First-principles data

V-for-W substitution in 2% biaxially tensile-strained freestanding monolayer 2H-WSe2 / rev-vdW-DF2 (remark: a lower bound, as the guest's own compounds aren't counted; not checked against measurements) / formation energy at q = 0 under tungsten-rich conditions with body-centered cubic vanadium as the V source -0.20 eV / formation energy at q = 0 under selenium-rich conditions with body-centered cubic vanadium as the V source -1.65 eV
vacancy of S in free-standing monolayer MoS2 (2H) under 2% biaxial compression / rev-vdW-DF2 (remark: not checked against measurements) / charge-neutral formation energy, α-S reference 2.50 eV / formation energy in charge state 0 with the chemical potentials at the Mo-rich limit 1.18 eV / formation energy in charge state 0 with the chemical potentials at the S-rich limit 2.50 eV